DFT results

r2SCAN+rVV10 gives a surface Zr atom (bonded to 6 O, and to S of the adsorbate; 1.7 Å below the adsorbate-free surface's top heavy atom; one of 2 alike) beside the adsorbed product of the step OH* + EtSH → SEt* + H2O on hydroxylated monoclinic ZrO2(-111) surface (4.5 bridging OH/nm²) (surface coverage 0.75 nm⁻²) (remark: the product may have lower forms) a minimum bond distance r_min(Zr–O) of 2.08 angstrom, a d_max(Zr–O) of 2.26 angstrom and a length of the Zr-S bond to the adsorbed species of 2.67 angstrom.
LDA gives SrTiO3 (perovskite, 8 f.u. cell, 1 In in place of Ti, 1 F in place of O) (most favorable arrangement found, cell and ions relaxed, space group P1, pseudo-cubic axes with a ≤ b ≤ c, monodomain fixed-strain response at 0 K) (remark: the same calculation in r2SCAN+rVV10 missed its lab check; the cell is polar, so this may be a frozen ferroelectric's response; omits the quantum motion that keeps real SrTiO3 non-polar) an isotropic average of the static dielectric tensor of 122, a static dielectric tensor component εaa of 119, a static εr along b of 155 and a c-axis static κ of 91.3.
r²SCAN gives a Zn atom (bonded to 6 O; to 5 O without the defect; 3.54 Å from the defect) at an O vacancy (charge 0; the missing O was bonded to 2 In, 1 Ga and 1 Zn; nearest metals Ga at 1.6 Å, In at 1.8 Å, Zn at 2.3 Å, In at 2.7 Å and In at 3.5 Å) in amorphous phase of In-Ga-Zn-O with 5:1:6 cation stoichiometry (remark: not checked against measurements; a learned potential made the glass; with the core hole its sign may differ) an initial-state chemical shift of the Zn 1s binding energy from its mean in the defect-free film of -0.24 eV and a Zn 1s binding energy shift without final-state effects, relative to the same atom in the absence of the defect of -0.05 eV.
one-shot HSE06 on r2SCAN+rVV10 orbitals and geometries gives a freestanding nanosheet of polar Pmn2_1-phase HfO2 with (100) faces and 12 cation layers (indexed with a = 3.4 Å, b = 5.1 Å, c = 3.8 Å, no adsorbates) (remark: not checked against measurements) a specific surface energy (mean of both faces) of 1.82 J/m², a relative energy ΔE referenced to monoclinic P21/c bulk of 504.5 meV per cation and a parent-crystal ΔE vs. bulk monoclinic (P21/c) of 136.2 meV per cation.
r²SCAN gives an Al monovacancy in α-Al2O3 (spin-polarized, total moment 2 μB at charge state -1 and 1 μB at charge state -2, not the lowest-energy structure but a metastable one at charge state -1) (remark: less sure for a partly filled level; such energies were too low in their lab check) a vertical optical emission energy, conduction band to defect, charge -1 before capture of 5.58 eV, a vertical optical ionization energy, electron to the conduction band, initial charge state -2 of 6.72 eV, a vertical photoluminescence energy for hole capture at charge -2 of 0.43 eV and an optical ionization energy (vertical) for hole detrapping from charge -1 of 1.57 eV.
ωB97M-V//r2SCAN+rVV10 predicts that the reaction AsH2C(CH3)3(g) → AsHC(CH3)3* + H* (dissociative adsorption; AsHC(CH3)3 goes to the Si atom and H to the Ge atom) at the two atoms of one dimer (bare Si and bare Ge) on otherwise H-covered Si(001)-2×1 (2.36 nm² cell) (remark: not checked against measurements) has a binding energy before reaction (negative if bound) of -1.47 eV and a reaction energy with the separated reactants as the zero of energy, to the product of -2.53 eV.
harmonic transition-state theory on r2SCAN+rVV10//rev-vdW-DF2 gives CHNH* dissociation to CNH* + H* on the CoSi2(110) surface exposing both Co and Si (remark: the same calculation in rev-vdW-DF2 missed its lab check on barriers) a log10(kf/s⁻¹) at 200 °C of 0.9, a log10(kf/s⁻¹) at 300 °C of 3.0, a log10(kf/s⁻¹) at 400 °C of 4.5 and a log10(k_rev/s⁻¹) at 300 °C, per site at unit coverages of 6.6.
HISS gives O vacancy with added S near the amorphous SiO2/amorphous InGaZnO4 interface (model 2) (1.3 Å into the a-InGaZnO4 from interface 2) (remark: one site in one model; not checked against measurements) a S binding energy at fixed charge state q = 0 (free-atom reference, positive = bound) of 4.42 eV and a dissociation energy for release of a free S atom, EF = E_CBM of a-InGaZnO4 of 4.42 eV.